Relaxed structures from a DFT study of Cr on Si's site at the C core of the basal 90° Shockley partial in SiC (P63mc)

They can include metastable forms and reference structures, such as a clean host or a free molecule. Learned potentials proposed many of the starting structures, and made any amorphous part.

The defect in the dipole's cell (C448CrSi447, net moment 2 μB), relaxed in r2SCAN:
896
Lattice="19.5304 -20.1947 -1.4829 17.7455 20.1947 1.5496 0 0 12.3107" pbc="T T T"
C 7.017 -2.975 -0.093
Si 5.335 -2.252 -0.109
C 19.103 -17.97 -0.037
Si 20.901 -17.345 -0.037
C 20.984 -15.451 -0.012
C 15.689 -15.425 -0.017
Si 17.463 -14.802 -0.01
Si 22.776 -14.826 -0.004
C 17.5 -12.909 0.012
C 22.815 -12.92 0.023
Si 15.737 -12.277 0.013
Si 21.042 -12.286 0.02
Si 26.389 -12.312 0.047
C 10.429 -10.417 0.022
C 15.737 -10.398 0.033
C 21.052 -10.391 0.04
Si 13.964 -9.782 0.033
Si 19.272 -9.76 0.041
C 8.649 -7.951 0.003
Si 10.422 -7.358 0.036
C 31.813 -5.316 0.026
Si 6.939 -4.849 -0.039
Si 28.179 -4.575 0.036
C 33.736 -2.811 -0.01
C 28.169 -2.601 0.001
Si 31.968 -2.15 -0.025
C 26.399 -10.394 0.053
Si 24.619 -9.746 0.05
C 13.943 -7.904 0.052
C 19.25 -7.864 0.061
C 24.616 -7.83 0.066
C 29.973 -7.824 0.052
Si 15.697 -7.26 0.061
Si 21.022 -7.23 0.067
Si 26.399 -7.176 0.067
C 10.416 -5.51 0.061
C 15.646 -5.376 0.087
C 20.968 -5.339 0.089
C 26.383 -5.255 0.081
Si 12.141 -4.82 0.087
Si 17.393 -4.728 0.093
Si 22.737 -4.693 0.097
C 12.089 -2.934 0.143
C 17.279 -2.835 0.119
C 22.62 -2.799 0.127
Si 15.484 -2.218 0.13
Si 20.792 -2.187 0.121
Si 26.224 -2.075 0.133
C 20.575 -0.304 0.141
Si 18.769 0.323 0.132
Si 10.33 -2.394 0.17
C 15.255 -0.333 0.157
Si 13.428 0.28 0.204
Si 24.046 0.369 0.197
C 25.84 -0.22 0.302
C 9.894 -0.564 0.466
C 8.307 -0.553 1.102
C 29.622 -0.195 1.301
C 4.438 -2.875 1.442
Si 7.892 -2.389 1.437
Si 2.714 -2.213 1.446
C 2.93 -0.317 1.409
Si 4.756 0.294 1.364
Si 31.412 0.385 1.422
C 4.937 2.186 1.429
Si 6.777 2.771 1.44
Si 18.245 -17.333 1.504
C 23.657 -15.47 1.531
C 18.329 -15.442 1.525
Si 14.833 -14.778 1.526
Si 20.11 -14.812 1.53
C 14.857 -12.895 1.548
Si 13.092 -12.274 1.55
Si 7.768 -7.349 1.535
C 7.782 -5.492 1.516
C 30.999 -2.759 1.528
Si 34.67 -2.185 1.522
Si 29.209 -2.051 1.499
C 34.88 -0.291 1.486
Si 36.683 0.333 1.497
C 31.587 2.274 1.496
Si 33.36 2.881 1.509
Si 28.166 3.019 1.524
C 6.819 4.68 1.496
C 28.179 4.867 1.54
Si 29.948 5.449 1.537
Si 10.43 10.44 1.545
C 15.801 12.31 1.529
C 21.101 12.284 1.532
Si 17.585 12.932 1.526
Si 22.874 12.889 1.532
Si 12.242 12.976 1.528
C 17.645 14.825 1.503
C 22.912 14.766 1.507
Si 14.1 15.485 1.501
Si 19.436 15.452 1.497
C 19.555 17.35 1.465
Si 17.811 17.996 1.466
C 20.151 -12.913 1.555
C 25.488 -12.943 1.578
Si 18.383 -12.283 1.555
Si 23.712 -12.294 1.568
C 13.088 -10.408 1.567
C 18.389 -10.394 1.575
C 23.725 -10.388 1.584
Si 11.314 -9.809 1.564
Si 16.614 -9.766 1.576
Si 21.942 -9.754 1.584
Si 27.291 -9.745 1.595
C 11.304 -7.947 1.575
C 16.589 -7.876 1.597
C 21.928 -7.85 1.603
C 27.296 -7.817 1.602
Si 13.055 -7.3 1.592
Si 18.352 -7.243 1.603
Si 23.707 -7.209 1.608
Si 29.08 -7.169 1.59
C 13.022 -5.426 1.621
C 18.296 -5.355 1.627
C 23.665 -5.31 1.629
C 29.093 -5.235 1.577
Si 9.545 -4.915 1.599
Si 14.754 -4.753 1.631
Si 20.054 -4.714 1.633
Si 30.925 -4.659 1.562
Si 25.445 -4.645 1.632
C 21.248 2.229 1.648
C 26.43 2.389 1.639
Si 17.701 2.838 1.643
Si 22.986 2.876 1.647
C 12.237 4.675 1.607
C 17.615 4.727 1.613
C 22.921 4.76 1.611
Si 8.626 5.291 1.565
Si 14.021 5.333 1.606
Si 19.379 5.365 1.608
Si 24.663 5.43 1.596
C 8.636 7.223 1.557
C 13.992 7.241 1.58
C 19.339 7.258 1.583
C 24.643 7.3 1.577
C 29.954 7.318 1.558
Si 12.204 7.866 1.571
Si 17.559 7.88 1.579
Si 22.869 7.894 1.579
Si 28.18 7.92 1.561
C 12.207 9.78 1.551
C 17.551 9.771 1.557
C 22.857 9.767 1.561
Si 15.777 10.408 1.551
Si 21.09 10.397 1.555
Si 26.398 10.38 1.564
C 9.559 -3.084 1.67
C 14.656 -2.86 1.666
C 19.935 -2.821 1.658
C 25.351 -2.746 1.669
Si 12.874 -2.26 1.688
Si 18.127 -2.201 1.658
Si 23.486 -2.157 1.67
C 17.92 -0.316 1.673
C 23.218 -0.279 1.722
Si 16.106 0.31 1.686
Si 21.417 0.338 1.684
C 10.511 2.091 1.656
C 15.938 2.203 1.654
Si 12.305 2.772 1.653
C 12.578 -0.376 1.77
Si 10.706 0.193 1.903
Si 26.623 0.544 1.884
Si 7.491 0.209 2.748
Si 28.833 0.547 2.805
C 5.619 -0.358 2.873
C 19.103 -17.97 3.04
Si 20.901 -17.345 3.04
Si 6.935 -4.852 3.04
C 7.01 -2.978 2.986
Si 5.332 -2.253 2.969
C 32.238 -0.263 2.975
Si 2.072 0.322 2.956
Si 34.036 0.349 3.019
C 7.684 2.108 2.969
C 2.24 2.214 2.98
C 34.206 2.239 3.046
C 29.008 2.394 3.041
Si 4.055 2.828 2.975
Si 30.767 2.942 3.043
Si 5.929 5.335 3.035
C 14.976 14.841 3.043
C 20.291 14.808 3.041
Si 22.072 15.423 3.037
Si 16.779 15.466 3.038
C 16.895 17.363 3.011
C 20.984 -15.451 3.066
C 15.689 -15.426 3.061
Si 17.463 -14.802 3.067
Si 22.776 -14.826 3.073
C 17.5 -12.909 3.09
C 22.815 -12.92 3.1
Si 15.737 -12.277 3.091
Si 21.042 -12.286 3.098
Si 26.389 -12.312 3.125
C 10.429 -10.418 3.099
C 15.737 -10.398 3.11
C 21.052 -10.391 3.118
C 26.399 -10.395 3.13
Si 13.964 -9.781 3.11
Si 19.272 -9.76 3.119
Si 24.619 -9.747 3.128
C 8.649 -7.952 3.08
C 13.943 -7.903 3.128
C 19.251 -7.864 3.139
C 24.616 -7.83 3.143
C 29.973 -7.824 3.13
Si 10.422 -7.359 3.112
Si 15.697 -7.26 3.138
Si 21.022 -7.231 3.145
Si 26.399 -7.176 3.145
C 10.414 -5.51 3.135
C 31.813 -5.316 3.104
Si 28.179 -4.575 3.114
C 33.736 -2.811 3.067
C 28.169 -2.601 3.079
Si 31.968 -2.15 3.053
Si 9.544 2.696 3.144
C 9.527 4.629 3.122
C 25.545 4.831 3.136
C 30.812 4.815 3.07
Si 11.32 5.298 3.136
Si 16.71 5.354 3.147
Si 22.03 5.381 3.146
Si 27.3 5.465 3.09
C 11.31 7.222 3.112
C 16.671 7.252 3.121
C 21.996 7.267 3.121
C 27.295 7.325 3.098
Si 9.531 7.868 3.097
Si 14.885 7.874 3.116
Si 20.22 7.884 3.119
Si 25.52 7.912 3.111
C 9.537 9.791 3.084
C 14.882 9.773 3.093
C 20.208 9.768 3.097
C 25.511 9.772 3.104
Si 13.105 10.418 3.087
Si 18.439 10.404 3.092
Si 23.738 10.386 3.097
C 13.127 12.329 3.069
C 18.458 12.3 3.068
C 23.741 12.26 3.077
Si 14.92 12.945 3.065
Si 20.235 12.919 3.066
C 15.646 -5.376 3.164
C 20.968 -5.339 3.167
C 26.383 -5.255 3.159
Si 12.14 -4.82 3.162
Si 17.393 -4.728 3.17
Si 22.737 -4.693 3.174
C 12.086 -2.934 3.212
C 17.279 -2.835 3.196
C 22.621 -2.799 3.205
Si 10.323 -2.404 3.23
Si 15.485 -2.219 3.206
Si 20.793 -2.187 3.199
Si 26.224 -2.075 3.211
C 15.255 -0.333 3.234
C 20.575 -0.304 3.219
Si 18.769 0.323 3.21
C 13.246 2.172 3.204
C 18.605 2.215 3.186
C 23.866 2.26 3.192
Si 15.02 2.819 3.188
Si 20.356 2.851 3.182
Si 25.569 2.969 3.175
C 14.935 4.711 3.151
C 20.275 4.737 3.152
Si 13.428 0.28 3.281
Si 24.046 0.369 3.275
C 25.84 -0.22 3.38
C 9.897 -0.571 3.535
C 8.309 -0.557 4.178
C 29.621 -0.195 4.379
Si 4.757 0.294 4.44
C 4.433 -2.875 4.518
Si 7.889 -2.392 4.511
Si 2.711 -2.213 4.523
C 2.93 -0.317 4.486
Si 31.412 0.385 4.5
C 4.937 2.185 4.506
Si 6.777 2.77 4.516
C 19.554 17.349 4.542
Si 17.81 17.996 4.544
C 18.006 19.892 4.518
Si 18.245 -17.333 4.582
C 23.657 -15.47 4.608
C 18.328 -15.442 4.603
Si 14.833 -14.778 4.604
Si 20.11 -14.812 4.608
C 14.857 -12.896 4.626
C 20.151 -12.913 4.632
Si 13.092 -12.274 4.627
Si 18.383 -12.283 4.633
Si 23.712 -12.294 4.645
C 13.089 -10.409 4.644
Si 11.314 -9.811 4.641
C 11.304 -7.95 4.65
Si 7.767 -7.352 4.612
C 7.78 -5.496 4.594
Si 30.925 -4.659 4.64
C 30.999 -2.759 4.605
Si 34.67 -2.185 4.6
Si 29.209 -2.051 4.577
C 34.88 -0.292 4.563
Si 36.683 0.333 4.575
C 31.587 2.274 4.573
Si 33.36 2.881 4.587
Si 28.166 3.019 4.602
C 6.82 4.678 4.573
C 28.179 4.867 4.617
Si 8.626 5.289 4.642
Si 29.948 5.449 4.615
C 8.636 7.221 4.635
C 29.954 7.318 4.635
Si 12.204 7.865 4.649
Si 28.18 7.919 4.639
C 12.207 9.779 4.629
C 17.551 9.771 4.634
C 22.857 9.766 4.638
Si 10.43 10.44 4.622
Si 15.777 10.408 4.629
Si 21.089 10.397 4.632
Si 26.398 10.379 4.641
C 15.8 12.31 4.607
C 21.1 12.284 4.609
Si 17.585 12.932 4.603
Si 22.872 12.887 4.61
Si 12.242 12.975 4.606
C 17.645 14.825 4.58
C 22.909 14.764 4.585
Si 14.1 15.485 4.579
Si 19.435 15.452 4.574
C 25.488 -12.943 4.656
C 18.389 -10.395 4.653
C 23.725 -10.388 4.662
Si 16.614 -9.766 4.653
Si 21.942 -9.754 4.661
Si 27.291 -9.746 4.673
C 16.589 -7.876 4.674
C 21.928 -7.85 4.681
C 27.296 -7.817 4.68
Si 13.055 -7.301 4.668
Si 18.352 -7.243 4.681
Si 23.707 -7.209 4.686
Si 29.08 -7.169 4.668
C 13.021 -5.427 4.696
C 18.296 -5.356 4.704
C 23.665 -5.31 4.707
C 29.093 -5.235 4.654
Si 9.543 -4.92 4.673
Si 14.753 -4.754 4.707
Si 20.054 -4.714 4.711
Si 25.445 -4.645 4.709
C 9.556 -3.09 4.726
C 14.654 -2.86 4.74
C 19.935 -2.821 4.735
C 25.351 -2.746 4.747
Si 18.127 -2.201 4.736
Si 23.486 -2.157 4.748
C 10.51 2.087 4.731
C 15.938 2.202 4.731
C 21.248 2.229 4.726
C 26.43 2.389 4.716
Si 12.304 2.77 4.73
Si 17.701 2.837 4.721
Si 22.986 2.876 4.724
C 12.237 4.673 4.685
C 17.614 4.726 4.691
C 22.921 4.76 4.689
Si 14.02 5.332 4.684
Si 19.379 5.365 4.686
Si 24.663 5.43 4.673
C 13.992 7.24 4.658
C 19.339 7.258 4.661
C 24.643 7.3 4.654
Si 17.559 7.88 4.657
Si 22.869 7.894 4.656
Si 12.871 -2.261 4.759
C 12.577 -0.378 4.846
C 17.919 -0.316 4.751
C 23.218 -0.279 4.8
Si 16.105 0.309 4.764
Si 21.417 0.338 4.762
Si 10.705 0.188 4.975
Si 26.623 0.544 4.961
Si 7.49 0.208 5.824
Si 28.833 0.547 5.882
Si 5.327 -2.252 6.044
C 5.617 -0.358 5.95
Si 2.072 0.322 6.033
C 7.684 2.107 6.046
C 19.103 -17.97 6.118
Si 20.901 -17.345 6.118
C 20.984 -15.451 6.143
C 15.689 -15.426 6.139
Si 17.463 -14.802 6.145
Si 6.933 -4.854 6.117
C 7 -2.979 6.056
C 33.736 -2.811 6.145
Si 31.968 -2.15 6.13
C 32.238 -0.263 6.053
Si 34.036 0.349 6.097
C 2.241 2.213 6.057
C 34.206 2.239 6.123
C 29.008 2.394 6.119
Si 4.055 2.828 6.053
Si 30.767 2.942 6.12
C 30.812 4.815 6.148
Si 5.93 5.334 6.113
C 13.127 12.329 6.147
C 18.458 12.299 6.146
Si 14.92 12.945 6.142
Si 20.234 12.918 6.143
C 14.976 14.841 6.121
C 20.289 14.807 6.119
Si 22.069 15.422 6.114
Si 16.779 15.465 6.115
C 16.895 17.363 6.089
Si 22.776 -14.826 6.151
C 17.5 -12.909 6.167
C 22.815 -12.92 6.178
Si 15.737 -12.277 6.168
Si 21.042 -12.286 6.176
Si 26.389 -12.313 6.202
C 10.429 -10.418 6.177
C 15.737 -10.398 6.188
C 21.052 -10.391 6.196
C 26.399 -10.395 6.208
Si 13.964 -9.782 6.187
Si 19.272 -9.76 6.196
Si 24.619 -9.747 6.205
C 8.648 -7.956 6.157
C 13.942 -7.904 6.205
C 19.25 -7.864 6.217
C 24.616 -7.83 6.221
C 29.973 -7.824 6.207
Si 10.422 -7.365 6.187
Si 15.697 -7.26 6.216
Si 21.022 -7.231 6.223
Si 26.399 -7.176 6.222
C 10.415 -5.52 6.206
C 15.645 -5.377 6.241
C 20.968 -5.339 6.245
C 26.383 -5.255 6.237
C 31.813 -5.316 6.181
Si 12.139 -4.824 6.238
Si 17.393 -4.728 6.247
Si 28.179 -4.575 6.192
C 28.169 -2.601 6.156
Si 9.543 2.693 6.221
C 9.527 4.628 6.199
C 14.935 4.71 6.229
C 20.275 4.737 6.23
C 25.545 4.831 6.213
Si 11.32 5.297 6.214
Si 16.709 5.353 6.224
Si 22.03 5.381 6.223
Si 27.3 5.465 6.167
C 11.31 7.221 6.19
C 16.671 7.252 6.199
C 21.996 7.267 6.199
C 27.295 7.325 6.176
Si 9.531 7.867 6.174
Si 14.885 7.873 6.193
Si 20.22 7.883 6.196
Si 25.52 7.911 6.189
C 9.537 9.79 6.162
C 14.882 9.773 6.171
C 20.207 9.767 6.175
C 25.511 9.771 6.181
Si 13.105 10.417 6.165
Si 18.438 10.404 6.169
Si 23.738 10.385 6.174
C 23.74 12.258 6.154
Si 22.737 -4.693 6.252
C 12.085 -2.938 6.283
C 17.279 -2.835 6.272
C 22.62 -2.799 6.283
Si 10.319 -2.41 6.288
Si 15.484 -2.219 6.28
Si 20.792 -2.187 6.277
Si 26.224 -2.075 6.289
C 15.253 -0.334 6.312
C 20.575 -0.304 6.297
Si 18.769 0.323 6.288
C 13.244 2.17 6.282
C 18.604 2.215 6.264
C 23.866 2.26 6.269
Si 15.018 2.818 6.265
Si 20.356 2.851 6.259
Si 25.569 2.969 6.253
Si 13.424 0.277 6.359
Si 24.046 0.369 6.353
C 25.84 -0.22 6.457
C 9.893 -0.577 6.613
C 8.303 -0.557 7.257
C 29.621 -0.195 7.456
Si 4.756 0.294 7.516
C 4.436 -2.875 7.598
Si 7.882 -2.391 7.579
Si 2.712 -2.213 7.602
C 2.929 -0.318 7.563
C 34.88 -0.292 7.641
Si 31.412 0.385 7.578
C 4.937 2.185 7.583
Si 6.777 2.771 7.594
C 19.554 17.349 7.621
Si 17.811 17.996 7.622
C 18.006 19.892 7.595
Si 18.245 -17.333 7.659
C 23.657 -15.47 7.686
C 18.329 -15.442 7.68
Si 14.833 -14.778 7.681
Si 20.11 -14.812 7.686
C 14.857 -12.895 7.704
C 20.151 -12.913 7.71
C 25.488 -12.944 7.733
Si 13.092 -12.274 7.705
Si 18.383 -12.283 7.71
Si 23.712 -12.294 7.723
C 13.088 -10.408 7.722
C 18.389 -10.394 7.731
C 23.725 -10.388 7.74
Si 11.313 -9.81 7.719
Si 16.614 -9.766 7.731
Si 21.942 -9.754 7.739
C 11.302 -7.948 7.729
Si 7.763 -7.358 7.689
Si 13.055 -7.303 7.745
Si 29.08 -7.169 7.745
C 7.773 -5.506 7.67
C 29.093 -5.235 7.732
Si 9.536 -4.939 7.74
Si 30.925 -4.659 7.717
C 9.524 -3.13 7.74
C 30.999 -2.759 7.683
Si 34.67 -2.185 7.678
Si 29.209 -2.051 7.654
Si 36.683 0.333 7.652
C 31.587 2.274 7.651
Si 33.36 2.881 7.664
Si 28.166 3.019 7.679
C 6.82 4.679 7.65
C 28.179 4.867 7.695
Si 8.627 5.289 7.719
Si 29.948 5.449 7.692
C 8.636 7.221 7.712
C 13.992 7.24 7.735
C 19.339 7.258 7.739
C 24.643 7.3 7.732
C 29.954 7.318 7.713
Si 12.204 7.865 7.727
Si 17.559 7.88 7.734
Si 22.869 7.893 7.734
Si 28.18 7.919 7.716
C 12.207 9.779 7.707
C 17.551 9.771 7.712
C 22.856 9.765 7.716
Si 10.43 10.44 7.7
Si 15.777 10.408 7.706
Si 21.089 10.396 7.71
Si 26.397 10.377 7.718
C 15.8 12.31 7.684
C 21.099 12.283 7.687
Si 17.585 12.932 7.681
Si 22.871 12.886 7.687
Si 12.242 12.975 7.683
C 17.645 14.825 7.658
C 22.907 14.763 7.662
Si 14.1 15.485 7.656
Si 19.435 15.452 7.653
Si 27.291 -9.746 7.75
C 16.588 -7.876 7.752
C 21.928 -7.85 7.758
C 27.296 -7.817 7.757
Si 18.352 -7.243 7.759
Si 23.707 -7.209 7.763
C 13.021 -5.431 7.771
C 18.295 -5.355 7.782
C 23.665 -5.31 7.784
Si 14.752 -4.754 7.784
Si 20.053 -4.714 7.788
Si 25.445 -4.645 7.787
C 14.656 -2.86 7.815
C 19.933 -2.821 7.813
C 25.351 -2.746 7.825
Si 12.867 -2.264 7.834
Si 18.125 -2.202 7.814
Si 23.486 -2.157 7.826
C 17.918 -0.316 7.828
Si 16.104 0.308 7.842
Si 21.417 0.338 7.839
C 10.508 2.084 7.809
C 15.937 2.202 7.809
C 21.248 2.229 7.803
C 26.43 2.389 7.794
Si 12.302 2.768 7.807
Si 17.7 2.837 7.798
Si 22.986 2.876 7.802
C 12.236 4.672 7.763
C 17.614 4.726 7.768
C 22.921 4.76 7.766
Si 14.02 5.332 7.761
Si 19.379 5.365 7.764
Si 24.663 5.43 7.751
C 12.569 -0.381 7.928
C 23.218 -0.279 7.878
Si 26.623 0.544 8.039
Si 10.692 0.178 8.063
Si 7.48 0.214 8.902
C 5.613 -0.358 9.027
Si 28.833 0.547 8.96
C 7.014 -2.977 9.14
Si 5.333 -2.253 9.124
C 32.238 -0.263 9.13
Si 2.072 0.322 9.111
C 7.684 2.11 9.124
C 2.241 2.213 9.135
Si 4.055 2.827 9.131
C 19.103 -17.97 9.196
Si 20.901 -17.345 9.196
C 20.984 -15.451 9.221
C 15.689 -15.425 9.216
Si 17.463 -14.802 9.223
Si 22.776 -14.826 9.229
C 17.5 -12.909 9.245
Si 15.737 -12.277 9.246
C 8.648 -7.954 9.235
Si 6.938 -4.851 9.194
C 33.736 -2.811 9.223
C 28.169 -2.601 9.234
Si 31.968 -2.15 9.208
Si 34.036 0.349 9.175
C 34.206 2.239 9.201
C 29.008 2.394 9.196
Si 30.767 2.942 9.198
C 30.812 4.815 9.226
Si 5.93 5.334 9.19
Si 27.3 5.465 9.245
C 9.537 9.79 9.239
C 14.883 9.773 9.249
Si 13.105 10.418 9.243
Si 18.439 10.404 9.247
C 13.127 12.329 9.225
C 18.458 12.3 9.224
C 23.737 12.255 9.232
Si 14.92 12.945 9.22
Si 20.235 12.918 9.221
C 14.976 14.841 9.199
C 20.29 14.808 9.197
Si 22.071 15.422 9.192
Si 16.779 15.465 9.193
C 16.896 17.363 9.167
C 22.815 -12.92 9.256
Si 21.042 -12.286 9.253
Si 26.389 -12.313 9.28
C 10.429 -10.418 9.255
C 15.736 -10.398 9.265
C 21.052 -10.391 9.273
C 26.399 -10.395 9.286
Si 13.963 -9.781 9.265
Si 19.272 -9.76 9.274
Si 24.619 -9.747 9.283
C 13.942 -7.903 9.284
C 19.25 -7.864 9.294
C 24.616 -7.83 9.299
C 29.973 -7.824 9.285
Si 10.42 -7.361 9.268
Si 15.696 -7.26 9.294
Si 21.022 -7.23 9.3
Si 26.399 -7.176 9.3
C 10.412 -5.507 9.289
C 15.644 -5.376 9.32
C 20.968 -5.339 9.322
C 26.383 -5.255 9.314
C 31.813 -5.316 9.259
Si 12.146 -4.832 9.318
Si 17.391 -4.728 9.325
Si 22.737 -4.693 9.33
Si 28.179 -4.575 9.269
Cr 10.317 -2.387 9.338
C 18.604 2.215 9.341
C 23.866 2.26 9.347
Si 9.545 2.693 9.3
Si 15.018 2.818 9.342
Si 20.356 2.851 9.337
Si 25.569 2.969 9.331
C 9.528 4.628 9.277
C 14.935 4.71 9.307
C 20.275 4.737 9.307
C 25.545 4.831 9.291
Si 11.32 5.298 9.291
Si 16.709 5.353 9.302
Si 22.03 5.381 9.301
C 11.31 7.222 9.268
C 16.671 7.252 9.277
C 21.996 7.267 9.277
C 27.295 7.325 9.254
Si 9.531 7.867 9.252
Si 14.885 7.874 9.271
Si 20.22 7.883 9.274
Si 25.52 7.911 9.267
C 20.208 9.767 9.253
C 25.511 9.771 9.259
Si 23.736 10.383 9.252
C 12.139 -2.966 9.372
C 17.276 -2.835 9.351
C 22.62 -2.799 9.36
Si 15.479 -2.22 9.361
Si 20.792 -2.187 9.355
Si 26.224 -2.075 9.366
C 15.252 -0.334 9.389
C 20.575 -0.304 9.374
Si 13.424 0.278 9.437
Si 18.768 0.323 9.365
Si 24.046 0.369 9.43
C 13.243 2.17 9.36
C 25.84 -0.22 9.535
C 9.849 -0.514 9.728
C 8.29 -0.539 10.342
C 29.621 -0.195 10.534
C 2.93 -0.317 10.642
Si 4.756 0.294 10.596
Si 18.245 -17.333 10.737
C 7.786 -5.49 10.749
C 4.439 -2.874 10.676
Si 7.898 -2.377 10.661
Si 2.714 -2.213 10.68
Si 29.209 -2.051 10.732
C 34.88 -0.292 10.719
Si 36.684 0.333 10.73
Si 31.412 0.385 10.655
C 4.938 2.185 10.661
C 31.587 2.274 10.729
Si 6.777 2.771 10.672
Si 33.36 2.881 10.742
C 6.82 4.679 10.728
C 17.645 14.825 10.736
C 22.911 14.765 10.74
Si 14.1 15.485 10.734
Si 19.436 15.452 10.73
C 19.555 17.35 10.699
Si 17.811 17.996 10.7
C 18.006 19.892 10.673
C 23.657 -15.47 10.764
C 18.329 -15.442 10.758
Si 14.833 -14.778 10.759
Si 20.11 -14.812 10.763
C 14.857 -12.895 10.781
C 20.151 -12.913 10.788
C 25.488 -12.943 10.811
Si 13.092 -12.274 10.783
Si 18.383 -12.283 10.788
Si 23.712 -12.294 10.801
C 13.088 -10.408 10.8
C 18.389 -10.394 10.808
C 23.725 -10.388 10.817
Si 11.313 -9.809 10.797
Si 16.614 -9.766 10.809
Si 21.942 -9.754 10.817
Si 27.291 -9.745 10.828
C 11.303 -7.947 10.808
C 16.588 -7.876 10.829
C 21.928 -7.85 10.836
C 27.296 -7.817 10.835
Si 7.77 -7.348 10.768
Si 13.056 -7.303 10.827
Si 18.352 -7.243 10.836
Si 23.707 -7.209 10.841
Si 29.08 -7.169 10.823
C 29.093 -5.235 10.81
Si 9.552 -4.913 10.833
Si 30.925 -4.659 10.795
C 30.999 -2.759 10.761
Si 34.67 -2.185 10.755
Si 28.166 3.019 10.757
C 12.239 4.677 10.84
C 17.614 4.726 10.846
C 22.921 4.76 10.844
C 28.179 4.867 10.773
Si 8.626 5.29 10.796
Si 14.022 5.334 10.839
Si 19.379 5.365 10.841
Si 24.663 5.43 10.829
Si 29.948 5.449 10.77
C 8.636 7.222 10.79
C 13.993 7.241 10.813
C 19.339 7.258 10.817
C 24.643 7.3 10.81
C 29.954 7.318 10.791
Si 12.204 7.866 10.804
Si 17.559 7.88 10.812
Si 22.869 7.894 10.812
Si 28.18 7.919 10.794
C 12.207 9.78 10.784
C 17.551 9.771 10.79
C 22.856 9.766 10.795
Si 10.43 10.44 10.777
Si 15.777 10.408 10.784
Si 21.089 10.397 10.788
Si 26.397 10.378 10.797
C 15.801 12.31 10.762
C 21.101 12.284 10.765
Si 17.585 12.932 10.759
Si 22.873 12.887 10.765
Si 12.242 12.975 10.761
C 13.021 -5.432 10.857
C 18.295 -5.355 10.86
C 23.665 -5.31 10.862
Si 14.752 -4.753 10.864
Si 20.053 -4.714 10.866
Si 25.445 -4.645 10.865
C 9.56 -3.084 10.938
C 14.655 -2.859 10.902
C 19.934 -2.821 10.89
C 25.351 -2.745 10.903
Si 12.866 -2.26 10.925
Si 18.125 -2.202 10.891
Si 23.486 -2.157 10.903
C 17.919 -0.316 10.905
Si 16.105 0.309 10.918
Si 21.417 0.338 10.917
C 10.515 2.101 10.894
C 15.937 2.202 10.886
C 21.248 2.229 10.881
C 26.43 2.389 10.872
Si 12.306 2.776 10.887
Si 17.7 2.837 10.876
Si 22.986 2.876 10.88
C 12.573 -0.376 11.003
C 23.218 -0.279 10.955
Si 26.623 0.544 11.117
Si 10.706 0.202 11.151
Si 7.48 0.213 11.985
Si 28.833 0.547 12.038
C 5.615 -0.358 12.109
C 32.238 -0.263 12.208
Si 2.072 0.322 12.189
C 7.684 2.111 12.204
C 2.241 2.213 12.213
Si 4.055 2.827 12.209
C 16.896 17.363 12.244
Si 34.036 0.349 12.252
C 34.206 2.239 12.279
C 29.008 2.394 12.274
Si 30.767 2.942 12.276
C 30.812 4.815 12.304
Si 5.93 5.335 12.268
Si 27.3 5.465 12.323
C 11.311 7.223 12.345
C 27.295 7.325 12.332
Si 9.531 7.868 12.329
Si 14.885 7.874 12.349
Si 25.52 7.912 12.345
C 9.537 9.791 12.317
C 14.883 9.773 12.327
C 20.208 9.768 12.331
C 25.511 9.772 12.337
Si 13.105 10.418 12.32
Si 18.439 10.404 12.325
Si 23.739 10.387 12.33
C 13.127 12.33 12.303
C 18.458 12.3 12.302
C 23.742 12.261 12.309
Si 14.921 12.945 12.298
Si 20.235 12.919 12.299
C 14.976 14.841 12.276
C 20.291 14.808 12.274
Si 22.072 15.423 12.27
Si 16.779 15.466 12.271
C 13.246 2.173 12.438
C 18.605 2.215 12.419
C 23.866 2.26 12.425
Si 9.544 2.7 12.38
Si 15.02 2.819 12.421
Si 20.356 2.851 12.415
Si 25.569 2.97 12.408
C 9.527 4.632 12.356
C 14.936 4.711 12.384
C 20.275 4.737 12.385
C 25.545 4.831 12.369
Si 11.32 5.3 12.369
Si 16.71 5.354 12.38
Si 22.03 5.381 12.379
C 16.671 7.253 12.354
C 21.996 7.267 12.355
Si 20.22 7.884 12.352
C 18.006 19.892 13.751
